| Crystal | Space group | Case | Functional | Result |
|---|---|---|---|---|
| AuFe4Zr | F-43m | under biaxial strain of -1% in the (001) plane | HISS | density of electronic states g(E) within roughly 0.2 eV on either side of the Fermi level 0.397 states/eV per atom; spin polarization near E_F 15.97 %; largest local spin magnetic moment μ_spin 3.107 μ_B; E_strained − E_unstrained 1.648 meV per atom; average in-plane stress (tensile positive) -2.099 GPa |
| heazlewoodite (Ni3S2) | - | - | DFT (LDA) | density of electronic states g(E) within roughly 0.2 eV on either side of the Fermi level 0.356 states/eV per atom |